When Zr2CuAl8 in P4/mmm is calculated with DFT (r2SCAN) (remark: metallic, and in good metals electrons carry most of the heat), the K/G is 1.77, the longitudinal sound velocity is 6.70 km s⁻¹, the shear-wave speed cs is 3.80 km s⁻¹, the Debye sound velocity vD is 4.22 km s⁻¹, the characteristic Debye temperature Θ is 492 K and the minimum lattice thermal conductivity κ_min is 1.2 W/(m·K).